compound, system, theory, remark, nuclear quadrupole coupling constant C_Q of ⁶⁷Zn [MHz]
low-density amorphous InGaZnO4 (5.24 g/cm³), "Zn atom (bonded to 4 O at 1.92 to 2.06 Å), quenched structure 4, no defects", LAK on r2SCAN geometries, such values missed their lab check; a learned potential made the glass, 26.8